Simulation summary

[Sn(C3H4N2)(H2O)3]²⁺(aq), distorted seesaw, singlet, ligand bound by 1 ring N, protonated at ring N; ligand, in any protonation state: imidazole by B3LYP-D4/C-PCM with no outer waters -> bond length from Sn to the ligand's ring N 2.252 Å, shortest bond length from Sn to water 2.316 Å, longest bond length from Sn to water 2.469 Å